Formula, Symmetry, Case, Method, Remark, Result
4H-SiC(0001) with a monolayer of OH (one on each top Si site), -, "O atom (bonded to C and Al; accepting 2 H bonds from O) of intact adsorbed AlMe2(OiPr), at a coverage of 1.02/nm²", PBEsol ΔSCF on r2SCAN+rVV10 geometries, "its lab check passed, but had no case like this; an idealized termination", "core-level O 1s binding energy (from the vacuum level of the adsorbate-free surface, calibrated to one measured line) 536.28 eV"
clean 2×1-reconstructed Si0.25Ge0.75(001) surface, -, "band of the scissor of SiH2 bonded to C and Si (one mode per cell) at the reacting site after the step SiH3CH3(g) → SiH2CH3* + H* (at the two atoms of one dimer (bare Si and bare Si)), in-plane cell area of 2.5 nm²", rev-vdW-DF2, not checked against measurements; the product may have lower forms, "infrared intensity (per cell, field normal to the surface) 2.9 km/mol"
"aqueous conversion of [Hf(C2H3NO2)(OH)4]²⁻ (distorted octahedral, singlet, ligand bound by 1 O on N and 1 carbonyl O) to [Hf(C2H4NO2)(OH)5]²⁻ (octahedral, singlet, ligand bound by 1 O on N, protonated at amide N)", -, "balanced by liquid water; ligand, in any protonation state: acetohydroxamate", r2SCAN-D4/SMD//B3LYP-D4 with no outer waters, not checked against measurements, standard Gibbs energy change at 25 °C 8.6 kJ/mol
clean surface of amorphous Al2O3, -, "ligand transfer O* + COF2 → O-COF* + F*, which hands F to a top Al atom (originally bonded to 3 O), surface area of 1.11 nm² per cell", r2SCAN+rVV10, not checked against measurements; a higher saddle may lie on the way; one patch of a glass that a learned potential made; the saddle covers only a later part of the step; the saddle covers only part of the step, reverse barrier 1.13 eV
atomic Al adsorbed on Al-terminated D023-ZrAl3(110), -, -, rev-vdW-DF2, -, shortest bond from adsorbate Al to surface Al 2.62 Å
gas-phase dissociative ionization e⁻ + GeCl(NMe2) → GeCl + NMe2⁺ (rearranged) + 2 e⁻, -, -, B2GP-PLYP-D3(BJ)//ωB97X-D3(BJ), not checked against measurements, thermochemical threshold energy at 0 K 9.14 eV
Y on Al's site in a stack of amorphous Al2O3 between Ru(0001) electrodes, -, "2.4 Å from the electrode's outer plane at interface 1, at a site bonded to 3 O + 2 Ru, 10.5×10¹³ per cm²", LAK, one site in one model, number of Bader electrons that the electrode gains from the defect 0.05; Bader charge of the Y atom 2.05 e
H interstitial in amorphous In-Ga-Mg-O (In:Ga:Mg = 1:1:1), -, average over sites, DD-PBE0 + transition-state theory with r2SCAN prefactors, a learned potential made the glass; not checked against measurements, "log10 of the lowest-barrier hop's rate per second (charge +1, the proton moves to another O, at 100 °C) 4.1; log10 of the lowest-barrier hop's rate per second (charge +1, the proton moves to another O, at 250 °C) 6.7; log10 of the lowest-barrier hop's rate per second (charge +1, the proton moves to another O, at 400 °C) 8.1"
gas-phase adduct of CuI with CH3OH preceding oxidative addition to form CuH(CH3O)I, -, spin multiplicity 1, PW6B95-D3(BJ)//ωB97X-D3(BJ), not checked against measurements, enthalpy at 298 K relative to the separated reactants -99.5 kJ/mol
pseudomorphic Si on Si0.75Ge0.25(001), -, Si atom (bonded to 4 Si at 2.36 to 2.37 Å; 4.1 Å from the defect's centre; 0.7 Å into the Si from the interface) at interstitial H (charge +1; 1.3 Å into the Si from the interface) in a stack, r2SCAN ΔSCF on HSE06 geometries, atoms' shifts narrowly missed their lab check; one small model of the interface; the frozen core made Si's shifts 12% too large in test molecules; includes this model's interface dipole, core-level Si 2p binding-energy shift (relative to the mean line inside the Si0.75Ge0.25 without the defect) 0.29 eV
zincblende GeSi, -, "C interstitial, modeled as ordered, net defect charge +1 e, total spin 1/2", r2SCAN + T-matrix, "not checked against measurements; leaves out scattering by the defect's spin or reorientation; the real, disordered material conducts heat much less well", "lowest resonant phonon-scattering frequency (sharp or broad, from the scattering phase shifts) 2.1 THz"
monoclinic HfO2, P21/c, "N on O's site next to Ti on Hf's site, charge 0, spin 1/2, on the O site with 3 Hf at a mean 2.08 Å, about C1 symmetry, nucleus: Ti with 6 O at 1.87 to 2.29 Å and 1 N at 1.95 Å, part of the defect, 1.95 Å from the atom with the most spin", r2SCAN on HSE06 geometries, transition-metal guests' couplings missed their lab check; this charge is never the stable one; in a test radical the isotropic part was over 25% off the all-electron value, isotropic ⁴⁷Ti hyperfine coupling a 7.28 MHz; axial ⁴⁷Ti hyperfine coupling b (A∥ = a + 2b) -0.36 MHz